{"compound": "gaseous Hf(NEt2)2⁻", "system": "anion of: bis(diethylamido)hafnium", "method": "ωB97M-V//ωB97X-D3(BJ)", "remark": "more diffuse functions might bind the anion more", "GS spin multiplicity": 2}
{"compound": "gaseous Zr(NMe2)3⁻", "system": "anion of: tris(dimethylamido)zirconium", "method": "ωB97M-V//ωB97X-D3(BJ)", "remark": "more diffuse functions might bind the anion more", "GS spin multiplicity": 1}
{"compound": "gaseous ZrCl2(NMe2)⁺", "system": "cation of: dichloro(dimethylamido)zirconium", "method": "ωB97M-V//ωB97X-D3(BJ)", "GS spin multiplicity": 1}
{"compound": "gaseous MoCpMe2⁺", "system": "cation of: (cyclopentadienyl)dimethylmolybdenum", "method": "ωB97M-V//ωB97X-D3(BJ)", "remark": "a ground state's spin is unsure", "GS spin multiplicity": 3}
{"compound": "gaseous Mo(C6H6)(CO)3", "method": "ωB97M-V//PBE0-D3(BJ)", "multiplicity of the most stable spin state": 1}
{"compound": "gaseous SiH(vinyl)", "system": "name: hydrido(vinyl)silicon", "method": "ωB97M-V//ωB97X-D3(BJ)", "GS spin multiplicity": 1}
{"compound": "gaseous MoOCl2⁺", "system": "cation of: dichlorooxomolybdenum", "method": "ωB97M-V//ωB97X-D3(BJ)", "GS spin multiplicity": 2}
{"compound": "gaseous W(OH)3", "system": "name: trihydroxotungsten", "method": "ωB97M-V//ωB97X-D3(BJ)", "remark": "a ground state's spin is unsure", "GS spin multiplicity": 4}
{"compound": "gaseous MoFCl⁺", "system": "cation of: chlorofluoromolybdenum", "method": "ωB97M-V//ωB97X-D3(BJ)", "GS spin multiplicity": 4}
{"compound": "gaseous CoCl2(NHMe2)", "system": "name: dichloro(dimethylamine)cobalt", "method": "ωB97M-V//ωB97X-D3(BJ)", "GS spin multiplicity": 4}
{"compound": "gaseous OsMe4⁺", "system": "cation of: tetramethylosmium", "method": "ωB97M-V//ωB97X-D3(BJ)", "GS spin multiplicity": 2}
{"compound": "gaseous PtF2", "system": "name: platinum difluoride", "method": "ωB97M-V//ωB97X-D3(BJ)", "GS spin multiplicity": 3}